Calculated properties

formula & system & functional & remark & energy above the wurtzite film [meV per formula unit] \\
\hline
layered hexagonal GaN alloyed with Ca and Hf (8.33% and 8.33% of the cation sublattice, respectively), flat layers imposed & clamped to the wurtzite phase's (0001) plane at -2% biaxial strain, one quasi-random Ga40Ca4Hf4N48 cell & HSE06 on r²SCAN+rVV10 geometries & not checked against measurements & 542.3 \\
held-flat layered hexagonal Al0.75Sc0.25N with 6.25% O substituting on the anion sublattice and 2.08% charge-compensating vacancies on the cation sublattice & clamped to the wurtzite phase's (0001) plane at -2% biaxial strain, one quasi-random Al35Sc12N45O3 cell & DFT-r2SCAN & not checked against measurements & 433.3 \\
layered hexagonal AlN alloyed with Mg and Si (8.33% and 8.33% of the cation sublattice, respectively), flat layers imposed & clamped to the wurtzite phase's (0001) plane at 0% biaxial strain, one quasi-random Al40Mg4Si4N48 cell & HSE06 on r²SCAN+rVV10 geometries & not checked against measurements & 417.7 \\
layered hexagonal AlN alloyed with Zn and Hf (8.33% and 8.33% of the cation sublattice, respectively), flat layers imposed & clamped to the wurtzite phase's (0001) plane at -1% biaxial strain, one quasi-random Al40Zn4Hf4N48 cell & DFT-PBEsol & not checked against measurements & 393.4 \\
layered hexagonal AlN alloyed with Mg and Ti (8.33% and 8.33% of the cation sublattice, respectively), flat layers imposed & clamped to the wurtzite phase's (0001) plane at -2% biaxial strain, one quasi-random Al40Mg4Ti4N48 cell & HSE06 on r²SCAN+rVV10 geometries & not checked against measurements & 472.4 \\
layered hexagonal (held flat) AlN with Mg on 16.7% of the cation sites and Si on 16.7% of the cation sites & clamped to the wurtzite phase's (0001) plane at 0% biaxial strain, one quasi-random Al32Mg8Si8N48 cell & HSE06 on r²SCAN+rVV10 geometries & not checked against measurements & 432.4 \\
layered hexagonal (held flat) ZnO with Be on 25% of the cation sites & clamped to the wurtzite phase's (0001) plane at -2% biaxial strain, one quasi-random Zn36Be12O48 cell & DFT-PBEsol & not checked against measurements & 275.5 \\
GaN, layered hexagonal, buckling suppressed by constraint, In dopant on 16.7% of cation sites & clamped to the wurtzite phase's (0001) plane at +2% biaxial strain, one quasi-random Ga40In8N48 cell & DFT-r2SCAN & not checked against measurements & 456.0 \\